According to HSE06, Co$_{3}$FeMn$_{2}$Sc$_{2}$C$_{2}$ (No. 69) (remark: doubtful: it includes the strain energy of another functional's geometry) has an energy of mixing from ScMnCo2C and ScMnFe2C in the P4/mmm structure of 17.38 meV/atom.
At the SCAN+rVV10 level, ScMnFeCoC (Pmmm) (remark: doubtful: it includes the strain energy of another functional's geometry) shows an energy of mixing from ScMnCo2C and ScMnFe2C in the P4/mmm structure of -14.99 meV/atom.